First-principles data

harmonic transition-state theory on optB88-vdW//rev-vdW-DF2 gives SiH(CH3)3* dissociation into SiH(CH3)2* and CH3* on Ru(0001) (remark: the same calculation in rev-vdW-DF2 missed its lab check on barriers; it probably has a faster way to split) a 200 °C forward rate constant, log10(k/s⁻¹) of 0.3, a 300 °C forward rate constant, log10(k/s⁻¹) of 2.0, a 400 °C forward rate constant, log10(k/s⁻¹) of 3.2, a log10 of the reverse rate coefficient in s⁻¹ per surface site at 300 °C, for unit coverages of the reacting species of -10.4 and a log10 of the reactive sticking coefficient at 300 °C of -9.1.
harmonic transition-state theory on rev-vdW-DF2 gives Mo(CO)6(a) → Mo(CO)5(a) + CO(a) on oxygen-precovered molybdenum (110) at 4.6 O nm⁻² (A = 1.75 nm²) (remark: this method missed its lab check on clean surfaces' barriers; may be too fast, as any rise to the separated fragments isn't counted) a 200 °C forward rate constant, log10(k/s⁻¹) of 9.2, a 300 °C forward rate constant, log10(k/s⁻¹) of 9.7, a 400 °C forward rate constant, log10(k/s⁻¹) of 10.1 and a log10 of the reactive sticking coefficient at 300 °C, neglecting site blocking by the layer of 0.0.